DFT results

Crystal  Functional  Remark  Γ_edge per path for hops along the step foot at 25 °C [s⁻¹]  Γ_edge per path for hops along the step foot at 100 °C [s⁻¹]  Γ_edge per path for hops along the step foot at 250 °C [s⁻¹]  Γ_edge per path for hops along the step foot at 400 °C [s⁻¹]
single gold adatom at the B-type step edge, with its triangular microfacet, on zirconium (0001)  transition-state theory on PBEsol  the same calculation in r2SCAN+rVV10 missed its lab check on barriers  2.3e+07  2e+08  2.3e+09  8.7e+09